We ran r2SCAN meta-GGA on an In atom (bonded to 6 O; to 5 O without the defect; 1.99 Å from the defect) at an O vacancy (charge +2; the missing O was bonded to 2 In and 1 Zn; nearest metals In at 2.0 Å, In at 2.1 Å, Zn at 2.3 Å, Ga at 3.1 Å and Zn at 3.2 Å) in InGaZnO4 (amorphous, low density, 5.24 g/cm³) (remark: such values missed their lab check, which had only other elements; a learned potential made the glass; includes a lasting rearrangement of the glass) and found that its quadrupole coupling C_Q of ¹¹⁵In is 342 MHz and its field-gradient asymmetry η is 0.60.